Simulation summary

| Crystal | Space group | Case | Theory | Remark | Result |
|---|---|---|---|---|---|
| CaTaF7 | P21/m | at 300 K | r2SCAN | - | 50% thermal conductivity accumulation frequency 53 cm-1; 90% thermal conductivity accumulation frequency 495 cm-1 |
| BaGeB2S6 | P1 | electrons | r2SCAN with spin–orbit coupling | - | absolute Seebeck coefficient S(T = 600 K) at doping level N = 1e+18 cm⁻³ -710 μV/K; absolute Seebeck coefficient S(T = 600 K) at doping level N = 1e+19 cm⁻³ -512 μV/K; absolute Seebeck coefficient S(T = 600 K) at doping level N = 1e+20 cm⁻³ -315 μV/K; absolute Seebeck coefficient S(T = 600 K) at doping level N = 1e+21 cm⁻³ -130 μV/K |
| Al1 C1 Er3 | Pm-3m | - | r2SCAN with spin–orbit coupling | The undoped crystal's own electrons and holes change the coefficient by 10 μV/K or more up to 10²⁰ per cm³ at 300 K, up to 10²¹ at 600 K and up to 10²¹ at 900 K, and the second set's often at heavier doping and lower temperature too. Those values, of which some even have their sign reversed, hang on the overlap, and on giving electrons and holes the same relaxation time. r2SCAN can close a real gap. In the DFT code and without spin-orbit coupling, HSE06 gives these bands no gap | electrical conductivity per relaxation time σ/τ of the undoped material at 300 K 16 ×10¹⁸ per Ω m s; electrical conductivity per relaxation time σ/τ of the undoped material at 600 K 20 ×10¹⁸ per Ω m s; electrical conductivity per relaxation time σ/τ of the undoped material at 900 K 26 ×10¹⁸ per Ω m s |
| Sc1 Te1 | P6_3/mmc | - | r2SCAN | - | one-dimensional rms displacement of Sc atoms at 0 K 0.052 angstrom; one-dimensional rms displacement of Te atoms at 0 K 0.038 angstrom |
| G-type La2Si2O7 | - | at 300 kelvin | r2SCAN | - | phononic part of the thermal conductivity 1.4 W/(m K); κL (isotopically pure) 1.4 W/(m K); lattice thermal conductivity of a polycrystal with 100 nm grains 1.2 W/(m K); phonon thermal diffusivity 0.71 mm²/s; volumetric heat capacity at constant volume 2.03 MJ/(m³ K); heat-capacity-weighted relative anharmonic linewidth (% of phonon frequency) 3.1 |
| orthorhombic Cu2ZnSiSe4 | - | - | r2SCAN | - | temperature coefficient of the band gap at 300 K -0.26 meV/K; zero-point renormalization of the band gap -65 meV; vibrational correction to the energy gap at 300 K including zero-point motion -111 meV; Eg(300 K) − Eg(0 K) -46 meV; average high-frequency dielectric constant ε∞ 8.00 |
| triplite (Mn2(PO4)F) | - | - | r2SCAN+U and HSE06 | - | highest LO frequency of the IR-active modes 1133 cm-1 |
| BaMnMoO6 | P312 | - | r2SCAN+U and HSE06 | - | elastic modulus c11 211 GPa; elastic modulus c12 101 GPa; elastic modulus c13 57.5 GPa; elastic modulus c33 115 GPa; elastic modulus c44 33.9 GPa; elastic modulus c15 18.4 GPa |